First-principles data

## SiH<sub>3</sub>(NiPr<sub>2</sub>)(ads) on clean Rh(111), coverage 1.01 per nm², intact
r2SCAN+rVV10 results
remark: at best metastable, as a reacted form is lower in r2SCAN+rVV10
shortest bond length between an H atom of the adsorbate and an Rh atom of the surface: 2.24 Å
largest Δr(C–H) upon adsorption: 0.019 Å
largest Δr(Si–H) upon adsorption: -0.011 Å